Calculated properties

Within ωB97X-D3(BJ), the transition state of the gas-phase oxygen transfer MoCp2 + N2O → MoOCp2 + N2 (singlet path) (remark: spin-contaminated) is found to have a magnitude of the net spin population on the first reactant's atoms of 0.11.